formula, space group, case, functional, remark, result, expt.
Cs2ZnCl3F2, Amm2, +1% uniaxial strain along [010], r2SCAN, -, a 4.280 Å; b-axis lattice constant 9.532 Å; cell parameter along the c axis 10.77 Å; crystallographic density D_x 3.593 g/cm^3; average nearest-neighbor distance ⟨d_NN⟩ 2.398 Å; minimum first-shell coordination distance d_min of Zn 1.936 Å, -
C4H6N4O3S2, P-1, at 3 GPa, HISS, -, conduction-band effective mass 2.17 m_0, -
AgO2F, C2221, -, SCAN+rVV10, -, mean atomic volume 12.4 A^3/atom, -
CoPt, Pmma, at 20 GPa, LDA, -, "near-Fermi-level density of states (DOS, window half-width ≈ 0.2 eV) 1.063 states/eV per atom; average band velocity magnitude at E_F 3.245 10⁵ m/s; spin polarization near the Fermi level -46.92 %; largest single-site spin moment (m_max) 1.682 μB", "CoPt (CuAuI type, P4/mmm) at ambient pressure: ordered moment = 1.6 μB (for Co, ordered)"
InGa4AlP6, Pmm2, +1% uniaxial strain along [001], PBEsol, -, harmonic mean of the directional hole effective masses 0.241 m_0; strain energy per atom 0.538 meV/atom; uniaxial stress (tension positive) 0.890 GPa, -
SbGa3N4, Cm, -, r2SCAN, -, crystallographic density D_x 5.157 g/cm^3; average nearest-neighbor distance ⟨d_NN⟩ 1.880 Å; a 11.23 Å; b-axis lattice constant 3.224 Å; cell parameter along the c axis 7.490 Å; lattice parameter β (conventional cell) 113.2 degrees, -
YVO4, I41/amd, +1% biaxial strain in the (100) plane, HSE06, -, conduction-band effective mass 1.10 m_0, -
Sc6O6SeS2, P-31m, -, r2SCAN, -, elastic-constant Debye temperature T_D 605.0 K, -
TiTe2, P63mc, on the lattice of ZrTe2, rev-vdW-DF2, -, "near-Fermi-level density of states (DOS, window half-width ≈ 0.2 eV) 0.574 states/eV per atom", -
Cs2RbTaS2Se2, Cmm2, -, PBEsol, -, ΔE relative to the Fmm2 configuration -7.458 meV/atom, -
Ag6Cu, R-3, -, LDA, -, lowest Γ-point phonon frequency excluding acoustic modes (imaginary reported as negative) 98.88 1/cm, -
C2H3P, Cmc21, -, PET-OMat-S+D3(BJ) (machine-learned potential), doubtful: it relaxed to a cell whose proportions differ from the given one's by over 8%; without LO-TO splitting, maximum zone-center phonon frequency (no LO-TO splitting) 2977 1/cm, -
BaSb2Nb2O9, I4/mmm, -, r²SCAN+D3(BJ), -, crystallographic density D_x 6.465 g/cm^3; average nearest-neighbor distance ⟨d_NN⟩ 2.089 Å; a 3.918 Å; mean bond length between the Sb site and its 4 nearest neighbours 2.235 Å, -
TiSn2S2Te2Se2, C2/m, -, r²SCAN+D3(BJ), doubtful: it includes the strain energy of another functional's geometry, enthalpy of formation -0.58 eV/atom, -
SnCl2F, I4/mmm, at 2 GPa, MVS, -, conduction-band effective mass 0.30 m_0, -
Yb3PbC, Pm-3m, -, BEEF-vdW, -, "near-Fermi-level density of states (DOS, window half-width ≈ 0.2 eV) 1.565 states/eV per atom", -
CeOBiS2, P4/nmm, -, rev-vdW-DF2+SOC, -, theoretical energy band gap 0.00 eV, -
La3LuCo4Sn2, Amm2, -, PET-OMat-S (machine-learned potential), -, bulk modulus B_0 68 GPa, -
In2Ga5P6Sb, R3m, +2.25% biaxial strain in the (0001) plane, PBEsol, -, mean atomic volume 23.5 A^3/atom, -
Pt2Sn3, R-3c, -, MS-PBEl, doubtful: it includes the strain energy of another functional's geometry, relative total energy (P63/mmc phase taken as zero) 73.46 meV/atom, -
CdHg5S5Se, P3m1, -, r2SCAN, -, lowest Γ-point phonon frequency excluding acoustic modes (imaginary reported as negative) 16.18 1/cm, -
Hf2VRu, P4/mmm, -, PBEsol, not the ground state, theoretical energy band gap 0.00 eV, -
MgAu2SiS2TeSe, Cc, -, TM, doubtful: it includes the strain energy of another functional's geometry, enthalpy of formation -0.21 eV/atom, -
Pd5PtSn8, P2/m, +3.6% shear strain between [001] and [010], OFR2, -, "near-Fermi-level density of states (DOS, window half-width ≈ 0.4 eV) 0.362 states/eV per atom", -
SnSTe, Pmna, -, HSE06, doubtful: a label or description may not fit the structure that was computed, "near-Fermi-level density of states (DOS, window half-width ≈ 0.4 eV) 0.093 states/eV per atom", -
Y2Mn3CoSi4, P-4m2, -, PBEsol, -, crystallographic density D_x 5.719 g/cm^3; average nearest-neighbor distance ⟨d_NN⟩ 2.446 Å; a 3.860 Å; cell parameter along the c axis 10.01 Å; mean bond length between the Co site and its 4 nearest neighbours 2.282 Å, -
Mg2SnSe4, Cmc21, -, LDA, doubtful: it includes the strain energy of another functional's geometry, enthalpy of formation -0.80 eV/atom, -
Pb5HgSe3Te3, P3m1, -, r2SCAN, -, harmonic mean of the directional hole effective masses 0.636 m_0, -
Mg2Gd, Fd-3m, -, PBEsol, -, enthalpy of formation -0.08 eV/atom, -
AlSn, P-6m2, -, r2SCAN, -, mean atomic volume 22.1 A^3/atom, -
BaSi4O9, C2, -, BLYP, doubtful: it includes the strain energy of another functional's geometry, enthalpy of formation -2.84 eV/atom, -
MgZn3Hg2S2Se4, Cm, -, PBE0, -, theoretical energy band gap 2.09 eV, -